DFT results

At the HSE06 level, the Cd4SSe2Te (100) surface in I-42m, no. 121 (thickness t = 15.3 Å) (remark: doubtful: the cell's symmetry or starting geometry may have kept it from a lower structure) shows a surface energy γ of 0.68 J m-2.
At the HSE06 level, the Mn4GaC2As (11-20) surface in P-6m2, no. 187 (thickness t = 7.3 Å) shows a magnetic moment per atom of 1.43 μ_B/atom.
According to r²SCAN, Nb3Mo13 in Pm-3m has a V/N of 16.0 Å^3/atom.
According to SevenNet-l3i5 (machine-learned potential), the V_{Y}^0 defect in MgY2ScC in P4/mmm, no. 123 (pure-element reservoirs, 30-atom supercell) has a formation enthalpy of 2.89 eV.
At the r²SCAN level, the Pt3AuSb8 (0001) surface in R-3, no. 148 (thickness t = 7.5 Å) shows an electronic density of states near the Fermi level (within about 0.2 eV) of 0.675 states/eV per atom.
At the HSE06 level, Mg3Rh2PdIn3 in P-62m shows an electronic density of states near the Fermi level (within about 0.4 eV) of 0.349 states/eV per atom.
According to HSE06, the Cd2Zn2S3Se (11-20) surface in R3m, no. 160 (thickness t = 10.0 Å) has a theoretical minimum direct energy gap of 2.679 eV.
According to TM, OsOBrCl in C2/c, no. 15 (remark: doubtful: it includes the strain energy of another functional's geometry) has a heat of formation of -0.62 eV atom⁻¹.
According to MACE-MPA-0 (machine-learned potential), CsNaPH in P3m1, no. 156 has a heat of formation of -0.36 eV atom⁻¹.
At the SOGGA level, the Y2ZnSn (001) surface in P2_1/m, no. 11 (thickness t = 7.9 Å) shows an electronic density of states near the Fermi level (within about 0.2 eV) of 1.283 states/eV per atom.
At the optB88-vdW level, InGaSe2 in P4/mmm, no. 123 shows a bulk modulus of 54 GPa.
According to PET-OMAD-S (machine-learned potential), ZrNbSi in Pnma, no. 62 has a Hill-averaged shear modulus GH of 75.49 GPa, an E_Hill of 192.3 GPa, a Poisson's ratio (Voigt–Reuss–Hill average) of 0.274, a polycrystalline P-wave velocity of 6.028 km s⁻¹, a speed of sound (shear waves, polycrystal) of 3.365 km s⁻¹ and a Debye temperature derived from elastic moduli of 428.7 K.
According to optPBE-vdW, the Fe_{Ga} defect in TlSe-type InGaTe2 (1 of 8 replaced) (remark: doubtful: the moment doesn't fit the electron count, so bands are partly filled on this k-mesh) has a theoretical E_LUMO − E_HOMO of 0.000 eV.
According to r²SCAN, the PtSn4 (001) surface in P4/nbm, no. 125 (thickness t = 11.2 Å) has an avg. NN distance rNN of 2.794 Å, a slab thickness d between the centres of the outermost atoms of 8.520 Å and a shortest interatomic distance of 2.747 Å.
At the LDA level, the Cu_{Ni}^0 defect in NiAu4Cu3 in Pmmm, no. 47 (pure-element reservoirs, 32-atom supercell) (remark: doubtful: it includes the strain energy of another functional's geometry) shows a formation enthalpy of -0.40 eV.
At the DSH level, HfNH in F-43m shows a theoretical max. energy gap near EF of 3.000 eV and a theoretical E_LUMO − E_HOMO of 3.000 eV.